Simulation summary

monoclinic MoLaBa2O6 (C2/m)
functional: r2SCAN+U
largest atomic moment: 0.52 μB
magnetisation: 0.00 T
lead of parallel spins over the best other order: -11 meV per magnetic atom

orthorhombic Zn2GeS2 (Imm2)
functional: r²SCAN
bulk modulus: 75 GPa

orthorhombic ReWTa2 (Cmmm), (001) facet
functional: r²SCAN
surface energy: 3.29 J/m²

rhombohedral ZrVB2O6 (R-3)
functional: r2SCAN, Reuss's bound at 300 K
Reuss bulk modulus at 300 K by r2SCAN: 147.6 GPa